cubic Si (space group #227), interstitial Li at the Lomer edge dislocation, Burgers vector 1/2⟨110⟩, line along ⟨110⟩, glide plane (001), core structure: 5/7 ring, one defect per 15.4 Å of line / DFT (r2SCAN) (remark: the crystal between the cell's cores is strongly sheared) / distance between Li and its closest neighboring atom at the core, charge +1 2.76 Å / q_Löwdin(Li) at the dislocation core, defect charge q = +1 0.75 e / separation between the most favourable binding site and the centre of the dislocation core in charge state +1 1.2 Å / excess Voronoi volume, in the undecorated dislocation core, of the lowest-energy site for defect charge +1 9.2 %